NaHSeO4 in P2_1/c, (1 0 -2) face, terminated by a half-occupied layer of O over H | r2SCAN | out-of-plane displacement of outer oxygen atoms (positive away from the slab centre): 0.02 Å
double perovskite Ba2InNbO6 | r2SCAN with HSE06 band edges | n-type doping limit below the CBM: 1.12 eV
Ti8C2N3 in C2/m, (2 2 1) face, terminated by Ti8C2N3 over Ti8C2N3 | r2SCAN | isotropic part of the surface stress tensor (positive for tension): 2.6 N/m
Cu2GaAlO4 in P-3m1, (10-11) face, terminated by a half-occupied layer of Ga over O, from the bulk band edges | HSE06 | ionization energy: 4.76 eV
zinc-blende GaP, diffusion of interstitial Sn, neutral charge state | CCSD(T) embedded in RPA+ (remark: The region's orbitals weren't clearly set apart from the rest in both structures, so the two regions may not be alike) | 3D migration barrier: 1.06 eV
K3HSe2O8 in C2/c, (100) surface, ending in K over 2 O, from the bulk band edges | r2SCAN | conduction band minimum below the vacuum level: 1.32 eV
ordered Hf0.5Zr0.5O2 in Pc, complex formed by Y on the Zr site and La on the Zr site, alloy in an ordered configuration | HSE06 (remark: the host may rearrange around La_Zr–Y_Zr(+1); the host may rearrange around La_Zr(+1)) | pair binding energy (positive if bound) for (La_Zr–Y_Zr)^• formed from La_Zr^• + Y_Zr^×: 0.82 eV
Mg2SnSiP4 in I-4, vacant Mg site, Wyckoff 2c, x = 0, y = 0.5, z = 0.25 | HSE06 (remark: further charges may be stable) | trap level Et − Ev (4+/2+): 0.11 eV | trap depth Ec − Et (4+/2+): 2.24 eV | trap level Et − Ev (2+/-): 0.87 eV | trap depth Ec − Et (2+/-): 1.48 eV | trap level Et − Ev (-/2-): 1.06 eV | trap depth Ec − Et (-/2-): 1.28 eV
Cs2CdSn3Se8 in P2_12_12_1, Co on the Sn site, Wyck. 4a, frac. coords. 0.23 0.43 0.98 | r2SCAN+rVV10 with HSE06 band edges | E_ZPL (electron capture, initial charge +1): 1.58 eV | relaxation energy E_rel (electron capture, initial charge +1): 0.49 eV | ⟨ħω⟩ (e⁻ capture, initial q = +1): 18 meV | lower limit of the Huang-Rhys parameter for electron capture at q = +1: 26.8 | classical barrier for electron capture by multiphonon emission at a center of charge +1: 0.61 eV | emission maximum assuming radiative electron capture by a center of charge +1: 1.09 eV
CaMgGeO4 in Pnma, neutral vacant Ge site, Ge-rich limit | r2SCAN | ΔM_tot: 0.0 Bohr magnetons
Ba2SrAs4 in Fdd2, H at an interstitial site, under the most favorable growth conditions for the defect | r2SCAN+rVV10 with HSE06 band edges (remark: further charges may be stable) | energy of formation for net charge +1 with the electron chemical potential at the VBM: 0.47 eV | energy of formation for net charge -1 with the electron chemical potential at the VBM: 1.94 eV
TbAl4 in Imma, (1 0 0) face, terminated by TbAl4 over TbAl4 | r2SCAN | isotropic part of the surface stress tensor (positive for tension): 1.5 N/m
Ca4Fe9O17 in C2, (1 0 0) face, terminated by a half-occupied layer of O over FeO | r2SCAN | electron work function: 4.87 eV
La2NiRh2 in Cmce, (1 1 0) face, terminated by Ni over LaRh | r2SCAN | electron work function: 3.19 eV
β-Ga2O3 in C2/m, C on O's site next to a vacancy of O | r2SCAN (remark: C_O–v_O(+6) may not be converged; the host may rearrange around C_O–v_O(+6)) | pair binding energy (positive if bound) for (C_O–Va_O)^•••••• formed from C_O^•••• + Va_O^••: -2.01 eV
orthorhombic BiB3O6, Si on the B site, Wyck. 4a, frac. coords. 0.07 0.67 0.55 | r2SCAN with HSE06 band edges (remark: further charges may be stable) | no. of unpaired e⁻ (charge +1): 0.00 | no. of unpaired e⁻ (charge 0): 1